Simulation summary

| crystal | symmetry | case | theory | remark | substitution energy [eV] |
|---|---|---|---|---|---|
| 6R-TaS2 | R3m | Sb substituting for S (site 1 of 4), 1 in 16 | PET-OMat-S (machine-learned potential) | doubtful: it includes the strain energy of another functional's geometry | 2.04 |
| B20 RuGe | P213, cubic | iridium on the ruthenium site, substitution level 1/16 | r2SCAN | - | 0.30 |
| IrSn | P-3m1, trigonal | germanium on the iridium site, substitution level 1/18 | HSE06 | doubtful | 0.79 |
| 2H-NbS2 | P63/mmc | Sb substituting for Nb, 1 in 8 | MACE-MPA-0 (machine-learned potential) | doubtful: it includes the strain energy of another functional's geometry | 3.87 |
| Mo3S4 | R-3 | O substituting for S (4-fold site), 1 in 16 | r2SCAN | - | -0.68 |
| Y2Ir3GaSi4 | C222, orthorhombic | aluminum on the silicon site (site 3 of 3), substitution level 1/12 | r2SCAN+rVV10 | doubtful: it includes the strain energy of another functional's geometry | 0.31 |
| Cd2Zn2S3Te | Pm, monoclinic | copper on the zinc site (next to 3 S and 1 Te), substitution level 1/8 | PBEsol | - | 1.44 |
| Y3PbC | Pm-3m, cubic | antimony on the lead site, substitution level 1/8 | PET-MAD-S 1.6 (machine-learned potential) | - | -0.48 |
| NaBa3TaO6 | R-3c, rhombohedral | hafnium on the tantalum site, substitution level 1/4 | HSE06 | - | 2.37 |
| TiNiCuZn | F-43m, cubic | iron on the copper site, substitution level 1/8 | PBEsol | - | -0.37 |
| B4PAsSb2 | Pmm2, orthorhombic | tellurium on the arsenic site, substitution level 1/8 | rev-vdW-DF2 | doubtful: it includes the strain energy of another functional's geometry | 1.63 |
| wolframite-type ScNbO4 | P2/c, monoclinic | gadolinium on the scandium site, substitution level 1/4 | PBEsol | - | 0.17 |